Formula  Space group  Case  Theory  Remark  Result
gas-phase dissociation TeMe(OSiMe3) → Te(OSiMe3) + CH3  -  -  B2GP-PLYP-D3(BJ)//ωB97X-D3(BJ)  not checked against measurements  dissociation energy at 0 K 2.17 eV
amorphous InGaZnO4  -  O vacancy with one H 2.9 Å away (charge 0; as H on metal; the missing O was bonded to 3 In and 1 Ga; the metals nearest to the vacant site are In at 1.8 Å, In at 2.2 Å, Ga at 2.2 Å, In at 3.4 Å and In at 3.6 Å)  HSE06  not checked against measurements; a learned potential made the glass; it may ionize in a larger cell  Eq − ½(E_(q−1) + E_(q+1)) (> 0: charge state q never stable) 1.75 eV
ZrSi2  Cmcm  Cd replacing Zr, rich limits from the elemental reference phases or the onset of spontaneous vacancy formation, neglecting secondary compound phases  optB86b-vdW on r²SCAN geometries  not checked against measurements  dissolution energy of Cd from bulk Cd (Zr-rich) 4.63 eV; dissolution energy of Cd from bulk Cd (Si-rich) 2.62 eV
GaMe3 adsorbed on AlN(0001), with three F for every four top Al atoms  -  molecular adsorption, coverage 1.00 nm⁻²  r²SCAN+rVV10 in VASP  not checked against measurements; the slab has an unscreened polarization field; at best metastable, as a reacted form is lower in r2SCAN+rVV10; a bond of the surface opens  adsorption energy E_ads (negative = exothermic) -2.52 eV
α-cristobalite SiO2(101) slab bearing 4.9 single silanols (≡Si-OH) per square nanometer of surface  -  band of the bend of OH bonded to Si (the higher in wavenumber of 2 such; one mode per cell) at the reacting site before the step O-Hf(C5H5)2Cl* + H2O → O-Hf(C5H5)2(OH)* + HCl (earlier: HfCp2Cl2 binds at O-H and loses Cl as HCl), slab model with a cell area of 1.6 nm²  rev-vdW-DF2  such values missed their lab check in r2SCAN+rVV10  wave number (harmonic) 1003 1/cm
clean β-Ga2O3(010) surface  -  F atom (in F3Si; bonded to Si; one of 2 alike) of reacted SiF4 (split into F3Si (on Ga and O) and F (on Ga)), surface coverage 0.73 nm⁻²  HSE06 ΔSCF on r²SCAN+rVV10 geometries  not checked against measurements; the surface is metastable, as it has a lower form; other products may be lower  F 1s binding energy minus that of F bonded to Si in gaseous SiF4 -1.20 eV
β-Si3N4(0001) slab with 6.0 NH2 and 6.0 NH surface sites per nm²  -  reaction N-H* + TiBr4 → N-TiBr3* + HBr (first ligand exchange), computational cell spanning 1.50 nm^2  r²SCAN+rVV10  -  zero-point correction to the activation barrier (from an intermediate) 0.00 eV; ΔE_ZPE of the TS, referenced to infinitely separated reactants 0.01 eV; ZPE correction to the pre-reaction adsorption energy 0.03 eV; reaction zero-point energy change ΔZPE (infinitely separated reactants to infinitely separated products) -0.18 eV
amorphous SiOₓ with x = 1.5 (modelled as Si44O66)  -  reaction Si-O + H2 → Si-H + H-O of one molecule with one Si-O bond, at one 1.65 Å bond picked for a low product, with the attacked Si bonded to 2 O and 2 Si, and the leaving O to 2 Si at an angle of 153° to the bond, with the molecule beside it, before it reacts  r²SCAN+rVV10  the glass is a bond-switching model  Bader atomic charge Q of the attacked silicon centre 1.60 e; q_Bader(leaving O) -1.64 e; QTAIM charge of the molecule's attacking H atom 0.02 e; net Bader charge on the transferring H -0.02 e
Rh atom inserted into amorphous Al2SiO5  -  charge state q = +3, electron chemical potential at midgap, average over the cells' most stable sites  DD-PBE0 on r²SCAN geometries  not checked against measurements; a learned potential made the glass  solution energy relative to a free Rh atom 0.18 eV
Al3Nb  I4/mmm  Cl interstitial migration, transport along [001], the axis of lowest mobility  PBEsol + harmonic transition-state theory on rescaled r²SCAN geometries and vibrations  not checked against measurements; most of the impurity would be trapped at vacancies, so a measured diffusivity would be lower  log10 of the diffusion coefficient in m²/s at 100 °C -18.8; log10 of the diffusion coefficient in m²/s at 400 °C -13.5; log10 of the diffusion coefficient in m²/s at 800 °C -11.1; apparent activation energy of the diffusion coefficient at 400 °C 0.87 eV; common logarithm of the diffusion frequency factor D₀ in m²/s at 400 °C -7.0
reaction AlCl2(OCH2CF3)(g) → AlCl2(g) + OCH2CF3(g)  -  -  CCSD(T)//ωB97X-D3(BJ)  not checked against measurements  dissociation energy at 0 K 5.15 eV
TiC  Fm-3m  Fe replacing Ti, rich limits from the elemental reference phases or the onset of spontaneous vacancy formation, neglecting secondary compound phases  RPBE on r²SCAN geometries  not checked against measurements  dissolution energy of Fe from bulk Fe (Ti-rich) 2.18 eV; dissolution energy of Fe from bulk Fe (C-rich) 1.68 eV